DFT results

BaSc8As4Se6 [Cmcm, No. 63] was studied in r2SCAN, where its elastic shear modulus equals 47 GPa and its Young modulus equals 117 GPa.
ZrNbC2 [Fd-3m] was studied in r2SCAN, where its elastic shear modulus equals 199 GPa and its Young modulus equals 480 GPa. In experiments on Zr0.5Nb0.5C (alloy, Fm-3m), the Young's modulus is 451 GPa (before irradiation).
Within PBEsol, CaLaRh2Al4 [P21/m, No. 11] is found to have an elastic shear modulus of 41 GPa and a Young modulus of 104 GPa.
Within r2SCAN, Ti15Ga5Sn4 [I4/mcm, No. 140] is found to have an elastic shear modulus of 69 GPa and a Young modulus of 173 GPa.